DFT results

α-Al2O3 [#167], complex formed by a silicon atom occupying an aluminum lattice site and a nitrogen atom occupying an oxygen lattice site, C1-symmetric defect with net charge -2 by HSE06 at r²SCAN's lattice -> bond length N-Si (at the defect) 1.689 Å